Simulation summary

FeNbV2O8 [P2/m], double counting: following, kelvin: 600 by PBEsol+DMFT at 600 K -> share of the density of states projected onto magnetic ions at the poorer edge of that gap 63 %
KNiO2 [C2/m], double counting: following, kelvin: 600 by PBEsol+DMFT at 600 K -> share of the density of states projected onto magnetic ions at the poorer edge of that gap 47 %
HgNi3SbO8 [R-3m], double counting: following, kelvin: 600 by PBEsol+DMFT at 600 K -> share of the density of states projected onto magnetic ions at the poorer edge of that gap 0.0 %
Ta2VO6 [P42/mnm] by PBEsol+DMFT at 600 K -> share of the density of states projected onto magnetic ions at the poorer edge of that gap 8 %
Sr4Fe3ZrO12 [P4/mbm] by PBEsol+DMFT at 600 K -> share of the density of states projected onto magnetic ions at the poorer edge of that gap 0.0 %
Tl4VCl6 [Im-3m] by PBEsol+DMFT at 600 K -> share of the density of states projected onto magnetic ions at the poorer edge of that gap 2 %
La2MnAlO6 [Pmc21] by PBEsol+DMFT at 600 K -> share of the density of states projected onto magnetic ions at the poorer edge of that gap 0.0 %
Tl2CoBr4 [P21/m] by PBEsol+DMFT at 600 K -> share of the density of states projected onto magnetic ions at the poorer edge of that gap 42 %
LiMnTiBr6 [P-1] by PBEsol+DMFT at 600 K -> share of the density of states projected onto magnetic ions at the poorer edge of that gap 87 %
ilmenite-type MnVO3 [P-1], double counting: following, kelvin: 600 by PBEsol+DMFT at 600 K -> share of the density of states projected onto magnetic ions at the poorer edge of that gap 83 %
tetragonal BiCoO3, double counting: following, kelvin: 600 by PBEsol+DMFT at 600 K -> share of the density of states projected onto magnetic ions at the poorer edge of that gap 0.0 %
Ca2RuO3Cl [Pc], double counting: following, kelvin: 600 by PBEsol+DMFT at 600 K -> share of the density of states projected onto magnetic ions at the poorer edge of that gap 0.0 %
BaSrTcO4 [P4/nmm], double counting: following, kelvin: 600 by PBEsol+DMFT at 600 K -> share of the density of states projected onto magnetic ions at the poorer edge of that gap 66 %
PdCrCl6 [C2/m] by PBEsol+DMFT at 600 K -> share of the density of states projected onto magnetic ions at the poorer edge of that gap 39 %
Ca2FeO4 [P21/c], double counting: following, kelvin: 600 by PBEsol+DMFT at 600 K -> share of the density of states projected onto magnetic ions at the poorer edge of that gap 0.0 %
Mn3(AsO4)(OH)4 [Pnma] by PBEsol+DMFT at 600 K -> share of the density of states projected onto magnetic ions at the poorer edge of that gap 57 %
CoGa2S4 [I-4] by PBEsol+DMFT at 600 K -> share of the density of states projected onto magnetic ions at the poorer edge of that gap 63 %
Y2TcS4 [Cmc21], double counting: following, kelvin: 600 by PBEsol+DMFT at 600 K -> share of the density of states projected onto magnetic ions at the poorer edge of that gap 0.0 %
CsAgCoTe2 [Cccm], double counting: following, kelvin: 600 by PBEsol+DMFT at 600 K -> share of the density of states projected onto magnetic ions at the poorer edge of that gap 57 %
ilmenite NiTiO3 [R-3] by PBEsol+DMFT at 600 K -> share of the density of states projected onto magnetic ions at the poorer edge of that gap 3 %
spinel ZnFe2O4 [Fd-3m] by PBEsol+DMFT at 600 K -> share of the density of states projected onto magnetic ions at the poorer edge of that gap 43 %
SrLaMnO4 [I4mm], double counting: following, kelvin: 600 by PBEsol+DMFT at 600 K -> share of the density of states projected onto magnetic ions at the poorer edge of that gap 59 %
BiCoO(AsO4) [P-1] by PBEsol+DMFT at 600 K -> share of the density of states projected onto magnetic ions at the poorer edge of that gap 7 %
Sr2NiO3Cl [P4/nmm], double counting: following, kelvin: 600 by PBEsol+DMFT at 600 K -> share of the density of states projected onto magnetic ions at the poorer edge of that gap 0.0 %
CrVO3 [R3c], double counting: following, kelvin: 600 by PBEsol+DMFT at 600 K -> share of the density of states projected onto magnetic ions at the poorer edge of that gap 72 %
KLaTcO4 [C2/m] by PBEsol+DMFT at 600 K -> share of the density of states projected onto magnetic ions at the poorer edge of that gap 68 %
NiMo2O6 [P42/mnm], double counting: following, kelvin: 600 by PBEsol+DMFT at 600 K -> share of the density of states projected onto magnetic ions at the poorer edge of that gap 0.0 %
Mn4O7 [P-1], double counting: following, kelvin: 600 by PBEsol+DMFT at 600 K -> share of the density of states projected onto magnetic ions at the poorer edge of that gap 38 %